First-principles data

Sc2GeTe4 [R-3m] / r²SCANh / calculated band gap E_g: 1.41 eV